Crystal  Space group  measured  Method  Remark  Heat of formation [eV atom⁻¹]
Mn₂SiB  Pmn2₁  -  MACE-MPA-0 (machine-learned potential)  -  -0.3
GaTaN2O  C2/m  -  PBEsol  -  -1.1
Ni₃Zn₂Al  P4/mmm  -  PW91  doubtful: it includes the strain energy of another functional's geometry  -0.4
InAl5P6  Cm  -  PBE  -  -0.6
LuFe₂Si₃  I4/mmm  -  PBE  -  -0.5
ordered Nb₀.₅Ta₀.₅  P4/mmm  -  LDA  -  0.2
LaFeS3  Pm-3m  -  AM05  doubtful: it includes the strain energy of another functional's geometry  -1.1
La₂VCrO₆  P4/mmm  -  PBE  -  -2.8
W₂Nb₂GeSi₇  Pm  -  PBEsol  -  -0.5
GeBi₂Sb₂Te₇  P3̄m1  -  rev-vdW-DF2  -  -0.2
Hf₃W₃C₅  Cm  -  PBE  doubtful: it includes the strain energy of another functional's geometry  -0.5
WS₃ (tungsten trisulfide)  P6/mmm  -  r2SCAN  doubtful: it includes the strain energy of another functional's geometry  -0.1
TiNbN₂  C2/m  -  MACE-MPA-0 (machine-learned potential)  -  -1.4
Na₂KTlF₆  Fm3̄m  -  PBEsol  -  -2.2
LiPt₇  Fm3̄m  -  PBEsol  -  -0.2
VO₂ (vanadium dioxide)  Fm3̄m  VO2 (α): formation enthalpy -714.1 kJ/mol (298 K)  SCAN  doubtful: it includes the strain energy of another functional's geometry  -2.4
WTe₃O₁₂  Pmm2  -  r2SCAN+rVV10  doubtful: it includes the strain energy of another functional's geometry  -1.1
Ni₂Zn₂PAs  P4mm  -  PBE  -  -0.1
SrCdS₂O₈  Amm2  -  PBEsol+D3(BJ)  -  -1.9
SbO₂ (antimony tetroxide)  P4₂/mnm  Sb2O4 (orthorhombic, Pna21): formation enthalpy -214 kcal/mol, or -1.55 eV/atom (298 K)  PBEsol  -  -1.2
epsilon-tricopper antimonide  Pmmn  Cu3Sb (phase not stated): formation enthalpy -2.5 kcal/mol (298 K)  PBEsol  -  0.1
PtTe₂ (platinum ditelluride)  P3̄m1  formation enthalpy -14 kcal/mol (298 K)  rev-vdW-DF2  -  -0.3
Nb₅Te₄  I4/m  -  r2SCAN  -  -0.4
zinc-blende NbN  F-43m  NbN (phase not stated): formation enthalpy -59 kcal/mol, or -1.28 eV/atom (298 K)  PBE  -  -0.7